the second transition state in the aqueous cleavage of the Si-O bond of SiF3-OGa(OH)2(H2O) (a cluster model of a silicate of Ga) by HF, 3 further explicit waters, etchant at 1 mol/L, associative path; at this point: H transfer by ωB97M-V/SMD//B3LYP-D4 => Si-O Wiberg bond order (bond to the leaving group) 0.65, intrinsic atomic orbital charge on the central Si 2.06 e, intrinsic atomic orbital charge on the leaving O -0.91 e
second TS of hydrolytic Si–O bond scission by H2O in aqueous Si(OH)F2-OSiH3 (a molecular model of SiO2), 1 further explicit water, in pure water, associative path; at this point: H transfer by ωB97M-V/SMD//B3LYP-D4 => Si-O Wiberg bond order (bond to the leaving group) 0.68, intrinsic atomic orbital charge on the central Si 1.95 e, intrinsic atomic orbital charge on the leaving O -1.03 e